First-principles data

## monoclinic ZrO2 [P21/c], Ga on Zr's site next to Ge on Zr's site, charge 0, spin 1/2, about C1 symmetry, nucleus: Zr with 7 O at 2.07 to 2.24 Å, 3.89 Å from the atom with the most spin
DD-PBE0 on HSE06 geometries results
remark: a lower, rearranged state exists; the isotropic part is numerically unsure by about 3 MHz; the isotropic part lacks core polarization
⁹¹Zr isotropic hyperfine coupling constant: 0.73 MHz